Simulation summary

Q: What does r²SCAN give for an Y atom dissolved interstitially in amorphous Si₄O₅N₂ (charge +3, mean over cells' lowest sites) (remark: this method missed its lab check; a learned potential made the glass)?
A: The first-neighbour distance of the Y atom is 2.22 Å.

Task: estimate the r²SCAN result for Y_Hf at the (0001) I2 stacking fault in hafnium metal (P6₃/mmc, No. 194).
Answer: nearest-neighbour distance of Y at the site closest to the fault plane 3.204 Å, shortest interatomic distance to Y at a site far from the fault 3.186 Å and defect relaxation volume away from the fault, in the bulk-like region 7.0 Å^3

Q: What does GGA-PBEsol give for Y at an Ru lattice site, (0001)⟨11-20⟩ edge dislocation, in elemental ruthenium (P6₃/mmc, No. 194) (Burgers vector 1/3⟨11-20⟩, line along ⟨1-100⟩, glide plane (0001), one defect per 9.3 Å of line)?
A: The nearest-neighbor distance of Y in the bulk is 2.73 Å and the Löwdin atomic charge on Y (bulk) is -0.29 e.

Task: estimate the GGA-PBEsol result for yttrium replacing tungsten at the pure edge (1/2)⟨111⟩ dislocation in wolfram (Im3̄m, No. 229) (Burgers vector 1/2⟨111⟩, line along ⟨112⟩, glide plane (110), one defect per 7.7 Å of line).
Answer: nearest-neighbor distance of Y in the bulk 2.79 Å and Löwdin atomic charge on Y (bulk) -0.44 e

Q: What does r²SCAN give for an extra Y atom in amorphous SiO2 (charge 0, mean over cells' lowest sites) (remark: this method missed its lab check; a learned potential made the glass)?
A: The first-neighbour distance of the Y atom is 2.05 Å.